crystal & space group & case & method & gap of the paramagnet by DMFT [eV] & paramagnet's largest lasting local moment along one axis by DMFT [μB] & largest instantaneous local moment along one axis by DMFT [μB] \\
\hline
LiMgNiTeO$_6$ & P1, no. 1 & double counting: following, kelvin: 600 & PBEsol+DMFT at 600 K, paramagnetic & 0.3 & 1.0 & 1.34 \\
Sr2FeAs2 & Ibam & double counting: following, kelvin: 600 & PBEsol+DMFT at 600 K, paramagnetic & 0.0 & 3.7 & 3.73 \\